{"formula": "HfO2", "sg": "Pca21", "case": "N on O's site, site 4a at 0.13 0.43 0.36", "xc": "HSE", "remark": "further charges may be stable", "emission width at 300 K (electron capture at charge 0) [eV]": 0.69}
{"formula": "alpha-quartz silica", "case": "pair made of a magnesium substitutional on silicon and a magnesium substitutional on silicon (Mg_Si–Mg_Si)", "xc": "HSE", "remark": "Mg_Si–Mg_Si can rearrange into a lower defect; shallow levels aren't counted", "highest stable charge [e]": 0}
{"formula": "α-alumina", "case": "pair made of a gallium substitutional on aluminum and a carbon substitutional on aluminum (Ga_Al–C_Al)", "xc": "HSE", "remark": "C_Al–Ga_Al(-1) has rearranged away from the named sites", "net spin moment (charge -1) [μB]": 0}
{"formula": "Ba3P2Se8", "sg": "P21/c", "case": "K on Ba's site, site 4e at 0.42 0.52 0.33, in the growth that favours it most", "xc": "r²SCAN+rVV10 with HSE06 band edges", "remark": "further charges may be stable", "formation energy with Fermi level in mid gap [eV]": 0.01}
{"formula": "AgCuAl2O4", "sg": "P-6m2, No. 187", "case": "oxygen vacancy defect (Vac_O), Wyckoff site 2g, x = 0, y = 0, z = 0.18, growth conditions minimizing the defect's E_form", "xc": "r²SCAN with HSE06 band edges", "remark": "further charges may be stable", "formation energy with Fermi level at valence band top (charge +2) [eV]": 2.85, "formation energy with Fermi level at valence band top (charge +1) [eV]": 3.13, "formation energy with Fermi level at valence band top (charge 0) [eV]": 3.87}
{"formula": "AlAs (aluminum arsenide)", "case": "Sb_i migration, singly positive", "xc": "RPA+ on r²SCAN's orbitals", "remark": "r2SCAN's gap at that k-point is only 0.28 eV in one structure, and the RPA is unsure at small gaps", "migration barrier (in all three dimensions) [eV]": 1.02}
{"formula": "La3MgAlS7", "sg": "P63, No. 173", "case": "sulfur vacancy defect (Vac_S), 6c (0.1, 0.58, 0.27)", "xc": "r²SCAN with HSE06 band edges", "zero phonon line (hole capture at charge 0) [eV]": 2.03, "relaxation energy (hole capture at charge 0) [eV]": 0.80, "mean phonon energy (hole capture at charge 0) [meV]": 34, "lower bound on the Huang Rhys factor (hole capture at charge 0)": 23.4, "classical barrier to nonradiative capture (hole capture at charge 0) [eV]": 0.48, "emission peak if radiative (hole capture at charge 0) [eV]": 1.24}
{"formula": "CdxZn1−xS (x = 0.75)", "sg": "P63mc, No. 186", "case": "random mixed crystal", "xc": "HSE", "calculated band gap [eV]": 2.43}